| Formula | Symmetry | System | Method | Remark | Result | lab value |
|---|---|---|---|---|---|---|
| TiCr₃Al₂C₂ | No. 156 | applied [1-100]–[11-20] shear of +3.38% | LDA | - | density of states within about 0.2 eV of the Fermi level 0.616 states/eV per atom | - |
| ordered Ta₀.₂Nb₀.₈C | No. 12 | - | PBEsol | - | density of states within about 0.2 eV of the Fermi level 0.346 states/eV per atom | - |
| NiCoN2Cl2 | Amm2 | - | rev-vdW-DF2 | not the ground state | density of states within about 0.2 eV of the Fermi level 0.528 states/eV per atom; spin polarisation near the Fermi level 3.51 %; largest spin moment on one atom 0.609 μB | - |
| ordered Hf₀.₂₅Ti₀.₇₅Si | No. 6 | (001) biaxial strain, ε∥ = +3%, ε⊥ = 0 | r²SCAN | - | density of states within about 0.2 eV of the Fermi level 0.294 states/eV per atom; energy relative to the unstrained cell 29.54 meV/atom; mean in-plane stress, positive in tension 9.954 GPa | - |
| Ba2TiVS6 | P-3m1 | -0.75% biaxial strain in the (11-20) plane | PBEsol | doubtful: the k-mesh, or the interpolation on it, may be too coarse | density of states within about 0.2 eV of the Fermi level 0.287 states/eV per atom | - |
| Mg₂AuIn | No. 25 | (010) biaxial strain, ε∥ = +2%, ε⊥ = 0 | WC | - | density of states within about 0.2 eV of the Fermi level 0.339 states/eV per atom; mean Fermi velocity 10.04 10⁵ m/s | - |
| HfZrNb2Si4 | Pmmm | at 3 GPa | PBE | - | density of states within about 0.2 eV of the Fermi level 0.494 states/eV per atom | - |
| CdGeO₂Br₂ | No. 25 | at a pressure of 3 GPa | LDA | - | density of states within about 0.2 eV of the Fermi level 0.031 states/eV per atom | - |
| cubic strontium ferrate(IV) | - | - | PBEsol | - | density of states within about 0.2 eV of the Fermi level 0.225 states/eV per atom; spin polarisation near the Fermi level -29.44 %; largest spin moment on one atom 2.780 μB | ordered moment 2.7 μB (cubic perovskite, for Fe, spiral order, near-stoichiometric oxygen) |
| ScB3N4 | Imm2 | on the lattice of AlB3N4 | LDA | - | density of states within about 0.2 eV of the Fermi level 0.130 states/eV per atom | - |
| AgInBi | Imm2 | +2% uniaxial strain along [010] | PBEsol | - | density of states within about 0.2 eV of the Fermi level 0.430 states/eV per atom; mean Fermi velocity 9.444 10⁵ m/s; uniaxial stress, positive in tension 0.521 GPa | - |
| Co₂NiAl₄ | No. 8 | - | r²SCAN | - | density of states within about 0.2 eV of the Fermi level 0.367 states/eV per atom; spin polarisation near the Fermi level -23.86 %; largest spin moment on one atom 0.909 μB | - |